DFT results

| formula | symmetry | functional | direct optical absorption onset E$_{onset}$ at 1 μm⁻¹ [eV] | calculated offset of the absorption onset above the band gap [eV] | direct optical absorption onset E$_{onset}$ at 10 μm⁻¹ [eV] | absorption coefficient at 589 nm from direct transitions [per μm] | theoretical maximum power conversion efficiency of a 0.5 μm thick solar cell from direct absorption [%] |
|---|---|---|---|---|---|---|---|
| KNa$_2$RhF$_6$ | P2$_1$/c, no. 14 | r2SCAN shifted to the HSE06 gap | 4.76 | 0.04 | 7.90 | 0.00 | 0.0 |
| Li$_3$Ni$_5$OF$_{11}$ | P1, no. 1 | r2SCAN+U shifted to the HSE06 gap | 4.59 | 0.16 | 5.81 | 0.00 | 0.0 |
| PbZrO$_3$ (PZO) | I4/mcm, no. 140 | r2SCAN shifted to the HSE06 gap + spin-orbit coupling | 2.98 | 0.20 | 4.03 | 0.00 | 4.2 |
| C$_{12}$H$_{12}$FeN$_{10}$O$_2$ | P2$_1$/c, no. 14 | r2SCAN+rVV10 shifted to the HSE06 gap | 2.95 | 0.01 | 3.05 | 0.00 | 4.8 |